DFT results

formula, space group, system, experiment, functional, remark, result
BaNd2ZnO5, No. 140, -, -, "r²SCAN, with faces that a learned potential relaxed and DFT didn't", -, 5 nm particle formation energy from slabs optimized with a machine learning potential rather than DFT -2.896 eV atom⁻¹
Ru7IrO16, Immm, -, -, r²SCAN, -, total magnetic moment per atom 0.0 μ_B/atom
VS3, No. 11, -, -, r²SCAN+rVV10, -, shear elastic modulus 25 GPa; Young's modulus E 64 GPa
Ca7Ga3N2 (010), No. 65, -, -, r²SCAN, -, E_surf 0.7 J m⁻²
YBiO3, No. 161, -, -, r²SCAN, -, cell volume per atom 16 Å^3/atom
Rb2S3, No. 36, -, -, r²SCAN+rVV10, -, total magnetic moment per atom 0.0 μ_B/atom
Y3Pd2Ag3, No. 63, -, -, r²SCAN+rVV10, -, crystallographic density Dx 7.82 g/cc; formation energy ΔEcp relative to the most competing phases 40 meV per atom; E_coh 4.47 eV atom⁻¹; total DOS at the Fermi energy 0.52 per eV per atom
CaMn4O8, No. 14, -, -, HSE06, -, calculated Eg^dir 2.59 eV
orthorhombic-I ZrO2, Pbca, (101) surface, "ZrO2 (monoclinic, P21/c): mean surface energy 2.9 J/m² (surface enthalpy, hydrated surface, averaged over facets, calorimetry on nanoparticles)", r²SCAN, -, E_surf 1.5 J m⁻²
ilmenite NaNbO3, -, -, NaNbO3 (Pbcm): bulk modulus 157.5 GPa (298 K), LDA, -, bulk modulus B0 93 GPa
Zr3Ru3SiP2, P-62m, -, -, r²SCAN, -, elongation of the Wulff shape 1; flatness of the equilibrium crystal habit 1.04; ⟨γ⟩_Wulff 1.948 J m⁻²; formation energy at a particle size of 5 nm -0.943 eV atom⁻¹; sphericity Ψ of the equilibrium particle shape 0.92
Pd3Se, Cmcm, (001) surface, -, r²SCAN, -, E_surf 0.8 J m⁻²
Ni4Ta2O9 (100), No. 60, slab: large, -, the study of adsorption in BEEF-vdW (on RPBE's structures), -, BEEF-vdW ensemble spread of the H* binding energy 0.20 eV; BEEF-vdW ensemble spread of the O* binding energy 0.44 eV; BEEF-vdW error estimate for the adsorption energy of hydrogen relative to that of oxygen 0.57 eV
Ba3Er2O5Te, No. 123, La(Ba) defect, -, a hydrogen-like model (on r²SCAN's band mass), a hydrogen-like estimate; 4f levels left out, deepest defect level from the nearest band edge (HSE06) 0.00 eV; HSE06 dopant donor ionization energy EC − ED 0.00 eV
TiW2O8 (110), No. 15, -, -, r²SCAN, -, ionisation energy 9.4 eV
SbPS4, No. 2, -, -, r²SCAN+rVV10, -, total magnetic moment per atom 0.0 μ_B/atom